First-principles data

r2SCAN+rVV10 shifted to the HSE06 gap run on C30H22Br8Cd2N4O12 in P-1 finished: refractive index n at 26° from [010] (λ = 589 nm) = 1.70, refractive index at 589 nm in a direction 51° from the a axis = 1.89, n (λ = 589 nm, E at 15° to c) = 1.96
r2SCAN+U run on LiIn2CrCl6 in Fm-3m finished: position of the highest-frequency peak in the chlorine NQR spectrum = 11.6 MHz
r2SCAN shifted to the HSE06 gap run on LaP2 in Cc finished: calculated absorption onset relative to the band gap = 0.39 eV, optical absorption edge at 10 μm⁻¹ (direct transitions only) = 1.82 eV, direct-transition absorption coefficient α(589 nm) = 22 per μm, ideal PCE at 0.5 μm absorber thickness (direct transitions only) = 21.6 %
r²SCAN run on ScZr2 in P6/mmm finished: volume-normalised absorption cross-section of a small spherical particle in water over 400–700 nm = 9.8 μm²/μm³, volume-normalised absorption cross-section of a small spherical particle in water over 700–1350 nm = 5.9 μm²/μm³
r²SCAN run on ZrCu3Ge2 in C2/m finished: cell volume per atom = 14.8 Å^3/atom
r2SCAN + spin-orbit coupling run on LiBC in P6_3/mmc finished: spin splitting of the valence band = 0.00 meV, valence-band linear Rashba/Dresselhaus spin-splitting coefficient = 0.00 eV Å, spin splitting ΔCB = 0.00 meV, SOC-induced spin-splitting parameter α (conduction band) = 0.00 eV Å
r²SCAN run on BiMgPuO6 in P-31c finished: in-plane (ab) electron effective mass = 3.0 m₀, electron m* (∥ c) = 1.4 m₀
r2SCAN+rVV10 run on K2NiTiSe4 in C2/c finished: magnetization M = 0.00 μB/atom